We ran rev-vdW-DF2 on the reaction Al(Me-amd)(CH3)* → Al(CH3)* + Me-amd* on Al/Cu-terminated η2-CuAl(001) (axes b < c < a) (Me-amd: N,N'-dimethylacetamidinate) (remark: the saddle has no imaginary mode on a rigid slab) and found that its Al-N distance in the transition state (breaking bond) is 3.34 Å and its zero-point correction to the forward barrier is 0.01 eV.